DFT results

Sb4SeTe5 (Cm) by PET-MAD-S 1.6+D3(BJ) (machine-learned potential) → lowest optical-branch frequency at the BZ center (negative for an imaginary mode) 26.92 cm^-1
tetragonal TiSiO4 (I4_1md) by MACE-MPA-0+D3(BJ) (machine-learned potential) → lowest optical-branch frequency at the BZ center (negative for an imaginary mode) 153.8 cm^-1
rhombohedral CdZnSi2O6 (R3) by SevenNet-l3i5 (machine-learned potential) → lowest optical-branch frequency at the BZ center (negative for an imaginary mode) 97.27 cm^-1
tetragonal NaLiCl2 (P4/mmm) by PBE (remark: doubtful) → lowest optical-branch frequency at the BZ center (negative for an imaginary mode) -96.05 cm^-1
hexagonal La2ScAlO6 (P-6m2), in the unit cell of Y2ScAlO6 by PBEsol → lowest optical-branch frequency at the BZ center (negative for an imaginary mode) 84.81 cm^-1
tetragonal HfSiO4 (I-4m2) by PBEsol → lowest optical-branch frequency at the BZ center (negative for an imaginary mode) 162.0 cm^-1
orthorhombic CdSn2MgO4 (Imm2) by MACE-MPA-0 (machine-learned potential) → lowest optical-branch frequency at the BZ center (negative for an imaginary mode) 44.43 cm^-1
tetragonal InAl2NSb2 (I-4m2) by PET-OMat-S (machine-learned potential) → lowest optical-branch frequency at the BZ center (negative for an imaginary mode) 30.16 cm^-1
monoclinic GaAlTe3 (C2/m) by SevenNet-0 (machine-learned potential) → lowest optical-branch frequency at the BZ center (negative for an imaginary mode) 13.08 cm^-1
monoclinic B8N7P (Pm) by PET-MAD-S 1.6 (machine-learned potential) → lowest optical-branch frequency at the BZ center (negative for an imaginary mode) 274.5 cm^-1
tetragonal Tc2Al (I4/mmm) by PBEsol → lowest optical-branch frequency at the BZ center (negative for an imaginary mode) 269.2 cm^-1
tetragonal SnSiGe2 (P-4m2) by PBEsol → lowest optical-branch frequency at the BZ center (negative for an imaginary mode) 42.61 cm^-1
rhombohedral Al2AsSb (R3m), (0001)-plane biaxial strain: -1.5% by LDA → lowest optical-branch frequency at the BZ center (negative for an imaginary mode) 55.12 cm^-1
tetragonal Sc2AlN3 (I4/mmm), +1% [110] uniaxial strain by r²SCAN → lowest optical-branch frequency at the BZ center (negative for an imaginary mode) -112.0 cm^-1
Sr8Sb4OH2 (I4/mmm) by MACE-MPA-0 (machine-learned potential) → lowest optical-branch frequency at the BZ center (negative for an imaginary mode) 31.89 cm^-1
tetragonal Pb2FeTaO6 (P4/mmm) by PET-OMat-S (machine-learned potential) → lowest optical-branch frequency at the BZ center (negative for an imaginary mode) -88.94 cm^-1
HfZrTiS6 (P3m1) by MACE-MPA-0 (machine-learned potential) → lowest optical-branch frequency at the BZ center (negative for an imaginary mode) 35.52 cm^-1
hexagonal Zn2InAlO5 (P6_3/mmc) by SevenNet-l3i5 (machine-learned potential) → lowest optical-branch frequency at the BZ center (negative for an imaginary mode) 38.42 cm^-1
orthorhombic SnSiO4 (Cmmm), (100)-plane biaxial strain: -1.6% by PBE → lowest optical-branch frequency at the BZ center (negative for an imaginary mode) 133.1 cm^-1, ⟨ε_∞⟩ 4.045
orthorhombic CrTaO4 (Cmmm) by MACE-MPA-0 (machine-learned potential) → lowest optical-branch frequency at the BZ center (negative for an imaginary mode) 73.76 cm^-1
A15 V3Si (Pm-3n), under 12 GPa pressure by PET-OMat-S (machine-learned potential) → lowest optical-branch frequency at the BZ center (negative for an imaginary mode) 187.2 cm^-1
8H-SiC (P6_3mc), (0001)-plane biaxial strain: +1% by PBEsol → lowest optical-branch frequency at the BZ center (negative for an imaginary mode) 109.4 cm^-1, ⟨ε_∞⟩ 7.213; vs experiment: unstrained SiC (3C, F-43m): electronic permittivity 6.52 (index squared extrapolated to zero photon energy, refractive index extrapolation)
PbSrFeBiO6 (F-43m) by CHGNet 0.3.0 (machine-learned potential) (remark: not the ground state) → lowest optical-branch frequency at the BZ center (negative for an imaginary mode) -176.4 cm^-1
rhombohedral CdCl2 (R-3m), shear strain of +4.5% between the [1-100] and [0001] directions by MACE-MPA-0+D3(BJ) (machine-learned potential) → lowest optical-branch frequency at the BZ center (negative for an imaginary mode) 118.0 cm^-1